Calculated properties

We ran r2SCAN+D3(BJ) on the (110) surface of Cu1 Hf1 Ir1 Sc1 in F-43m (4.5 Å thick layer) and found that its surface formation energy is 1.86 J m⁻². We ran HSE on P substituting for Sb in Fr3K2AgSb2 in R-3m (1 in 8) (remark: doubtful: it includes the strain energy of another functional's geometry) and found that its substitutional energy is 0.92 eV. When TaAu5 in C2/m is calculated with optPBE-vdW (remark: doubtful: it includes the strain energy of another functional's geometry), the E_form is 0.02 eV atom⁻¹. We ran r2SCAN+rVV10 on the (110) surface of Mo4Cr in I4/m (9.7 Å film) and found that its surface formation energy is 3.68 J m⁻². We ran HISS on the (10-10) surface of Ca2 Mg1 S3 in P-3m1 (10.1 Å thick layer) and found that its conduction band minimum below the vacuum level is 2.89 eV. When chromium monogermanide in P6/mmm is calculated with GGA-PBEsol, the cell volume per atom is 14.6 Å³/atom. When the (110) surface of rock-salt lithium iodide (6.3 Å thick layer) is calculated with MS-PBEl, the ionization potential (IP) is 5.59 eV. In experiments on LiI (Fm-3m), the ionisation energy is 7.3 eV (photoemission threshold). When the (100) surface of C1 Fe1 La1 N1 in P4/nmm (5.4 Å thick layer) is calculated with r²SCAN, the net spin moment is 0.57 μ_B/atom. When a Mn-on-W substitution in calcium tungsten oxide in I4_1/a (x_Mn = 12.5%) is calculated with r²SCAN, the total spin magnetic moment of the cell is 1 μB and the largest local spin magnetic moment μ_spin is 0.827 μB. When the (110) surface of Cs1 F1 I1 in I4/mmm (12.3 Å thick layer) is calculated with GGA-PBEsol, the ionization potential (IP) is 5.11 eV. We ran HISS on the (100) surface of Ba1 Ir1 P2 Rh1 in I-4m2 (7.8 Å thick layer) and found that its N(E) within ~0.2 eV of E_F is 0.234 states/eV per atom. When Cu1 Sr1 in P6_3/mmc is calculated with HSE (remark: doubtful), the N(E) within ~0.4 eV of E_F is 0.453 states/eV per atom. When Co2Pt3NiCuAu in P-1 is calculated with MACE-MPA-0 (machine-learned potential), the cell volume per atom is 14.0 Å³/atom. When a N-on-O substitution (2-fold site) in Ba1 Cl1 O3 V1 in Pnma (sublattice concentration 1/24) is calculated with HSE, the substitutional energy is 5.15 eV. When the (110) surface of Ga2 Sr1 Zn1 in Cmcm (8.5 Å thick layer) is calculated with GGA-PBEsol, the N(E) within ~0.2 eV of E_F is 0.371 states/eV per atom. When neutral antisite Co on the Ge sublattice in Co2 Ge1 N1 Sr1 in Cmcm (pure-element reservoirs, 30-atom supercell) is calculated with r²SCAN (remark: doubtful: the cells may be in different spin or electronic states, so their differences needn't come from the stated change), the formation energy E_f is 0.74 eV. When the (110) surface of Co1 Pt1 in I4_1/amd (9.2 Å thick layer) is calculated with MS-PBEl, the N(E) within ~0.2 eV of E_F is 0.800 states/eV per atom, the spin polarization near the Fermi level is -51.26 % and the largest local spin magnetic moment μ_spin is 2.169 μB. When the (10-10) surface of La1 Ni1 P2 Sc1 in P6_3mc (10.4 Å thick layer) is calculated with r²SCAN, the N(E) within ~0.2 eV of E_F is 0.483 states/eV per atom. When chrome carbide in Cmcm is calculated with HSE, the N(E) within ~0.4 eV of E_F is 0.455 states/eV per atom. We ran HSE12s on La5 Pt2 Sn1 in Fmmm and found that its N(E) within ~0.4 eV of E_F is 0.814 states/eV per atom. When neutral antisite As on the Li sublattice in As4 Ca1 Li2 Zr1 in P4mm (simulation box of 32 atoms) is calculated with r²SCAN, the N(E) within ~0.4 eV of E_F is 0.226 states/eV per atom. We ran HISS on the (010) surface of As1 Mg1 P1 Si1 in Cc (4.1 Å thick layer) and found that its ionization potential (IP) is 6.19 eV. We ran r²SCAN on the neutral S vacancy (next to 4 Mo) in Chevrel-phase YMo6S8 in R-3 (simulation box of 30 atoms) and found that its mean outward relaxation of the nearest neighbours around the defect is 0.008 Å and its displacement d_max of the most displaced host atom is 0.381 Å. When a Pb-on-Al substitution (next to 3 Ag, 6 Al and 3 Cu) in Ag2 Al4 Cu1 in R3m (sublattice concentration 1/16) is calculated with r²SCAN, the N(E) within ~0.4 eV of E_F is 0.313 states/eV per atom. We ran HSE on the (100) surface of MgZn2WN4 in I-42m (4.7 Å film) and found that its calculated E_gap is 1.10 eV. We ran rVV10 on an Ir-on-Si substitution (site 2 of 2) in silicon diselenide in P2_1/c (sublattice concentration 1/8) (remark: doubtful) and found that its total spin magnetic moment of the cell is 0.124 μB and its largest local spin magnetic moment μ_spin is 0.049 μB. When a (10-10)-cut slab of Cu2 Mg1 Pd3 (~7 Å thick ({211} of the parent cubic lattice), outermost Cu replaced by Au) is calculated with HSE, the calculated E_gap is 0.00 eV. We ran HISS on the (101) surface of N2 O1 Zr2 in I4/mmm (11.3 Å thick layer) and found that its conduction band minimum below the vacuum level is 2.18 eV. We ran LDA on famatinite-type In0.75Ga0.25As and found that its calculated energy gap between occupied and unoccupied states is 0.000 eV. We ran PET-OMat-S (machine-learned potential) on Cl3 Rb1 in P-1 (remark: without LO-TO splitting) and found that its highest phonon wavenumber at q = 0 (without LO–TO splitting) is 291 cm-1. When Zn substituting for Bi in Rb2LaBiSe4 in P2/m (1 in 4) is calculated with r2SCAN+D3(BJ)-ATM, the calculated energy gap between occupied and unoccupied states is 0.831 eV. When the (0001) surface of Ga2 In1 Ni2 in P-3m1 (9.7 Å thick layer) is calculated with mBEEF, the E_vac − E_F is 4.71 eV.